compound & case & method & remark & result \\
\hline
La-for-Hf substitution in a monoclinic HfO$_2$(010) stack with TiN(001) electrodes on both sides and 3.7 extra O per nm² & 2.8 Å from the electrode's outer plane at interface 1, at a site bonded to 6 O, 9.4×10¹³ per cm² & HSE & one site in one model & ΔN$_{Bader}$ of the electrode due to the defect (positive for electrons gained) -0.27; Q$_{Bader}$(La) 2.19 e \\
one Mg atom replacing Hf in the TiN(111)/o-Hf$_{0.5}$Zr$_{0.5}$O$_2$/TiN(111) structure with 5.6 added O per nm² & 3.0 Å from the electrode's outer plane at interface 1, at a site bonded to 7 O, 6.3×10¹³ per cm² & GGA-PBEsol & one site in one model & ΔN$_{Bader}$ of the electrode due to the defect (positive for electrons gained) -0.72; Q$_{Bader}$(Mg) 1.74 e \\
V_O in a TaN(001)/a-HfO$_2$/TaN(001) stack & 2.1 Å from the electrode's outer plane at interface 1, at a site bonded to 3 Hf + 1 Ta, 8.0×10¹³ per cm² & GGA-PBEsol & one site in one model & ΔN$_{Bader}$ of the electrode due to the defect (positive for electrons gained) 0.40 \\
O vacancy in an O-enriched stack of monoclinic HfO$_2$(010) between W(110) electrodes, 5.6 extra O per nm² & 1.8 Å from the electrode's outer plane at interface 1, at a site bonded to 2 Hf + 2 W, 9.4×10¹³ per cm² & LAK & one site in one model & ΔN$_{Bader}$ of the electrode due to the defect (positive for electrons gained) 1.21 \\